{"formula": "Si", "case": "titanium interstitial, charge 0, spin 1, about C3v symmetry, nucleus: Si with 4 Si at 2.33 to 2.44 Å and 1 Ti at 2.43 Å, 2.43 Å from the atom with the most spin", "xc": "HSE06", "remark": "the ground state is unsure; the isotropic part lacks core polarization", "²⁹Si A-tensor principal component of least magnitude [MHz]": 38.2, "median-magnitude eigenvalue of A(²⁹Si) [MHz]": 40.8, "²⁹Si A-tensor eigenvalue of greatest magnitude [MHz]": 40.8}
{"formula": "β-Si3N4", "sg": "P63/m", "case": "Sc on Si's site, charge 0, spin 1/2, about Cs symmetry, nucleus: Si with 4 N at 1.71 to 1.74 Å, 1.74 Å from the atom with the most spin, the higher in isotropic coupling's size of 2 such", "xc": "HSE06", "remark": "the isotropic part lacks core polarization", "²⁹Si A-tensor principal component of least magnitude [MHz]": 25.2, "median-magnitude eigenvalue of A(²⁹Si) [MHz]": 25.8, "²⁹Si A-tensor eigenvalue of greatest magnitude [MHz]": 26.0}
{"formula": "ZrSiO4", "sg": "I41/amd", "case": "P on Si's site next to a vacancy of O, charge 0, spin 1/2, about Cs symmetry, nucleus: Si with 4 O at 1.63 Å, 3.62 Å from the atom with the most spin", "xc": "HSE06", "remark": "the isotropic part lacks core polarization", "²⁹Si A-tensor principal component of least magnitude [MHz]": -28.0, "median-magnitude eigenvalue of A(²⁹Si) [MHz]": -28.1, "²⁹Si A-tensor eigenvalue of greatest magnitude [MHz]": -30.6}
{"formula": "4H-SiC", "sg": "P6_3mc", "case": "complex of chlorine substituting for carbon and antisite silicon on the carbon sublattice, 4H polytype, charge +2, spin 1/2, on the hexagonal site of C and the quasi-cubic site of C, about Cs symmetry, nucleus: Si with 4 C at 1.88 to 1.89 Å and 1 Si at 2.64 Å, 2.64 Å from the atom with the most spin, mean of 2 alike", "xc": "HSE06", "remark": "the isotropic part lacks core polarization", "²⁹Si A-tensor principal component of least magnitude [MHz]": -30.5, "median-magnitude eigenvalue of A(²⁹Si) [MHz]": -30.6, "²⁹Si A-tensor eigenvalue of greatest magnitude [MHz]": -32.8}
{"formula": "ferroelectric orthorhombic HfO2", "case": "complex of magnesium substituting for hafnium and silicon substituting for hafnium, charge -1, spin 1/2, about C1 symmetry, nucleus: Si with 6 O at 1.75 to 1.89 Å, part of the defect, 1.75 Å from the atom with the most spin", "xc": "HSE06", "remark": "this charge is never the stable one; the electron may be partly the host's own; the isotropic part lacks core polarization", "²⁹Si A-tensor principal component of least magnitude [MHz]": 32.8, "median-magnitude eigenvalue of A(²⁹Si) [MHz]": 34.8, "²⁹Si A-tensor eigenvalue of greatest magnitude [MHz]": 35.8}
{"formula": "α-quartz SiO2", "sg": "P3_221", "case": "complex of gallium substituting for silicon and the lithium interstitial, charge -1, spin 1/2, about C1 symmetry, nucleus: Si with 4 O at 1.58 to 1.64 Å, 3.39 Å from the atom with the most spin", "xc": "HSE06", "remark": "this charge is never the stable one; the isotropic part lacks core polarization", "²⁹Si A-tensor principal component of least magnitude [MHz]": -14.1, "median-magnitude eigenvalue of A(²⁹Si) [MHz]": -14.2, "²⁹Si A-tensor eigenvalue of greatest magnitude [MHz]": -15.8}
{"formula": "tetragonal HfSiO4", "sg": "I4_1/amd", "case": "manganese substituting for hafnium, charge -2, spin 5/2, about D2d symmetry, nucleus: Si with 4 O at 1.60 to 1.64 Å, 3.61 Å from the atom with the most spin, mean of 4 alike", "xc": "HSE06", "remark": "the isotropic part lacks core polarization", "²⁹Si A-tensor principal component of least magnitude [MHz]": -1.80, "median-magnitude eigenvalue of A(²⁹Si) [MHz]": -1.84, "²⁹Si A-tensor eigenvalue of greatest magnitude [MHz]": -3.03}
{"formula": "sinoite (Si2N2O)", "case": "complex of carbon substituting for nitrogen and antisite nitrogen on the oxygen sublattice, charge +1, spin 1/2, about C1 symmetry, nucleus: Si with 1 O at 1.64 Å, 2 N at 1.70 to 1.71 Å and 1 C at 2.02 Å, 3.15 Å from the atom with the most spin", "xc": "HSE06", "remark": "the isotropic part lacks core polarization", "²⁹Si A-tensor principal component of least magnitude [MHz]": -60.3, "median-magnitude eigenvalue of A(²⁹Si) [MHz]": -60.9, "²⁹Si A-tensor eigenvalue of greatest magnitude [MHz]": -91.0}